Computed values

Crystal	Space group	System	Theory	Remark	Result
Fr2CuAgS3O	Cm	-	DFT (PBEsol)	-	Voigt–Reuss–Hill shear modulus 3.79 GPa; E<sub>VRH</sub> 10.60 GPa; highest phonon frequency at q = 0 for the cell used in the calculation 535.6 cm^-1; ν<sub>H</sub> 0.397; longitudinal acoustic velocity (polycrystalline average) 2.204 km s⁻¹; polycrystalline transverse sound velocity 0.912 km s⁻¹
potassium sodium zirconium oxide (KNaZr<sub>2</sub>O<sub>6</sub>)	No. 8	-	SevenNet-0 (machine-learned potential)	doubtful: the cell is unstable against strain in DFT	Voigt–Reuss–Hill shear modulus 28.39 GPa; E<sub>VRH</sub> 75.21 GPa; ν<sub>H</sub> 0.324; longitudinal acoustic velocity (polycrystalline average) 5.311 km s⁻¹; polycrystalline transverse sound velocity 2.707 km s⁻¹; Debye temperature Θ<sub>D</sub> from the average sound velocity 369.6 K
Cd5ZnS2Te4	P3m1	-	PET-OMAD-S (machine-learned potential)	-	Voigt–Reuss–Hill shear modulus 15.60 GPa; E<sub>VRH</sub> 42.03 GPa; elastic constant C<sub>11</sub> 70.37 GPa; elastic constant C<sub>12</sub> 33.50 GPa; elastic constant C<sub>13</sub> 31.54 GPa; elastic constant C<sub>33</sub> 79.12 GPa
AgBiSCl<sub>2</sub>	No. 63	-	DFT (PBEsol)	-	Voigt–Reuss–Hill shear modulus 18.05 GPa; E<sub>VRH</sub> 48.11 GPa; ν<sub>H</sub> 0.333; longitudinal acoustic velocity (polycrystalline average) 3.464 km s⁻¹; polycrystalline transverse sound velocity 1.735 km s⁻¹
hexagonal delafossite YCuO<sub>2</sub>	-	-	PET-OMAD-S (machine-learned potential)	-	Voigt–Reuss–Hill shear modulus 54.94 GPa; E<sub>VRH</sub> 143.6 GPa; elastic constant C<sub>11</sub> 195.5 GPa; elastic constant C<sub>12</sub> 57.74 GPa; elastic constant C<sub>13</sub> 89.21 GPa; elastic constant C<sub>33</sub> 284.6 GPa
intermetallic Hf<sub>2</sub>InGa	No. 38	-	PET-OMat-S (machine-learned potential)	-	Voigt–Reuss–Hill shear modulus 48.85 GPa; E<sub>VRH</sub> 126.7 GPa; ν<sub>H</sub> 0.297; longitudinal acoustic velocity (polycrystalline average) 3.923 km s⁻¹; polycrystalline transverse sound velocity 2.108 km s⁻¹; Debye temperature Θ<sub>D</sub> from the average sound velocity 256.3 K
strontium manganese cobalt phosphide (SrMnCoP<sub>2</sub>)	No. 119	-	PET-OMat-S (machine-learned potential)	-	Voigt–Reuss–Hill shear modulus 48.47 GPa; E<sub>VRH</sub> 119.3 GPa; elastic constant C<sub>11</sub> 174.3 GPa; elastic constant C<sub>12</sub> 48.27 GPa; elastic constant C<sub>13</sub> 48.13 GPa; elastic constant C<sub>33</sub> 77.60 GPa
Ba2BN2I	R-3m	-	DFT (PBEsol)	-	Voigt–Reuss–Hill shear modulus 10.43 GPa; E<sub>VRH</sub> 28.82 GPa; elastic constant C<sub>11</sub> 65.30 GPa; elastic constant C<sub>12</sub> 34.99 GPa; elastic constant C<sub>13</sub> 27.69 GPa
TaGeSe<sub>2</sub>	No. 187	-	PET-MAD-S 1.6 (machine-learned potential)	-	Voigt–Reuss–Hill shear modulus 24.64 GPa; E<sub>VRH</sub> 65.53 GPa; elastic constant C<sub>11</sub> 111.2 GPa; elastic constant C<sub>12</sub> 31.11 GPa; elastic constant C<sub>13</sub> 32.85 GPa; elastic constant C<sub>33</sub> 171.8 GPa
barium cadmium sulfide (BaCdS<sub>2</sub>)	No. 166	-	PET-OMat-S (machine-learned potential)	-	Voigt–Reuss–Hill shear modulus 4.38 GPa; E<sub>VRH</sub> 12.40 GPa; elastic constant C<sub>11</sub> 29.73 GPa; elastic constant C<sub>12</sub> 16.61 GPa; elastic constant C<sub>13</sub> 20.72 GPa; elastic constant C<sub>33</sub> 65.05 GPa
löllingite (FeAs<sub>2</sub>)	-	under 8 GPa	DFT (PBEsol)	-	Voigt–Reuss–Hill shear modulus 136.8 GPa; E<sub>VRH</sub> 333.0 GPa; ν<sub>H</sub> 0.218; longitudinal acoustic velocity (polycrystalline average) 6.838 km s⁻¹; polycrystalline transverse sound velocity 4.108 km s⁻¹
barium zirconium titanium selenide (Ba<sub>2</sub>ZrTiSe<sub>6</sub>)	No. 225	-	MACE-MPA-0 (machine-learned potential)	-	Voigt–Reuss–Hill shear modulus 23.04 GPa; E<sub>VRH</sub> 60.40 GPa; elastic constant C<sub>11</sub> 88.15 GPa; elastic constant C<sub>12</sub> 35.80 GPa; elastic constant C<sub>44</sub> 21.16 GPa; ν<sub>H</sub> 0.311
Co2Al2Ge	P-3m1	-	SevenNet-0 (machine-learned potential)	-	Voigt–Reuss–Hill shear modulus 48.89 GPa; E<sub>VRH</sub> 130.4 GPa; elastic constant C<sub>11</sub> 194.5 GPa; elastic constant C<sub>12</sub> 110.0 GPa; elastic constant C<sub>13</sub> 85.04 GPa; elastic constant C<sub>33</sub> 223.8 GPa
ScAg2Ga	P4/mmm	-	PET-OMAD-S (machine-learned potential)	-	Voigt–Reuss–Hill shear modulus 14.12 GPa; E<sub>VRH</sub> 40.11 GPa; elastic constant C<sub>11</sub> 88.78 GPa; elastic constant C<sub>12</sub> 83.67 GPa; elastic constant C<sub>13</sub> 69.27 GPa; elastic constant C<sub>33</sub> 142.6 GPa
magnesium cadmium zinc selenide (Mg<sub>2</sub>CdZnSe<sub>4</sub>)	No. 160	-	MACE-MPA-0 (machine-learned potential)	-	Voigt–Reuss–Hill shear modulus 30.52 GPa; E<sub>VRH</sub> 78.83 GPa; elastic constant C<sub>11</sub> 102.8 GPa; elastic constant C<sub>12</sub> 46.53 GPa; elastic constant C<sub>13</sub> 39.37 GPa; elastic constant C<sub>33</sub> 110.4 GPa
aluminum gallium oxide (Al<sub>3</sub>GaO<sub>6</sub>)	No. 8	-	DFT (PBEsol)	-	Voigt–Reuss–Hill shear modulus 93.42 GPa; E<sub>VRH</sub> 240.3 GPa; highest phonon frequency at q = 0 for the cell used in the calculation 800.4 cm^-1; formation energy referenced to the C2/m phases of Ga<sub>2</sub>O<sub>3</sub> and Al<sub>2</sub>O<sub>3</sub> 16.32 meV per atom; ν<sub>H</sub> 0.286; longitudinal acoustic velocity (polycrystalline average) 8.623 km s⁻¹